DFT results

| Formula | Symmetry | System | Theory | ¹⁴N Fermi contact hyperfine constant [MHz] | ¹⁴N anisotropic hyperfine constant b (A∥ = a + 2b) [MHz] | e²Qq/h (¹⁴N) [MHz] | η | ∫(ρ↑ − ρ↓) dV over the atom's Voronoi cell [electrons] | s-orbital spin population in the atom's PAW sphere [electrons] |
|---|---|---|---|---|---|---|---|---|---|
| wurtzite aluminium nitride | P63mc, hexagonal | yttrium–zinc defect pair (Y_Al–Zn_Al), charge +1, spin 1, about C1 symmetry, nucleus: N with 3 Al at 1.91 Å and 1 Zn at 2.19 Å, 3.31 Å from the atom with the most spin | HSE06 hybrid DFT | 7.75 | 14.1 | 5.37 | 0.03 | 0.588 | 0.013 |